Simulation summary

With DFT-PBEsol, we obtain for Sc2GeSi in Amm2 a largest Sc–ligand distance in the first coordination shell of 2.982 Å.
Calculations on SnGeSi4N8 in Pm (+1% biaxial strain parallel to (001)) with DFT-PBE yield a largest Ge–ligand distance in the first coordination shell of 1.910 Å and an out-of-plane strain normal to (001) of -0.721 %.
Calculations on CaCuV4O12 in P-1 (+1.5% biaxial strain parallel to (001)) with DFT-PBE yield a volume of 14 Å3/atom.
Calculations on In3GaSe2S2 in P3m1 (+4.5% biaxial strain parallel to (0001)) with PET-MAD-S 1.6+D3(BJ) (machine-learned potential) yield a volume of 28 Å3/atom.